CaZrIr4Si4 (P4/mmm)
functional: r²SCAN
Ca 3d PDOS at EF (states/eV/Ca atom): 0.097
Zr 4d PDOS at EF (states/eV/Zr atom): 0.71
Ir 5d PDOS at EF (states/eV/Ir atom): 0.18
Si 3p PDOS at EF (states/eV/Si atom): 0.082

Sr2Ir4Ga3Sn (P-4m2)
functional: r²SCAN
Sr 4d PDOS at EF (states/eV/Sr atom): 0.25
Ir 5d PDOS at EF (states/eV/Ir atom): 0.41
Ga 4s PDOS at EF (states/eV/Ga atom): 0.062
Ga 4p PDOS at EF (states/eV/Ga atom): 0.30
Sn 5s PDOS at EF (states/eV/Sn atom): 0.049
Sn 5p PDOS at EF (states/eV/Sn atom): 0.35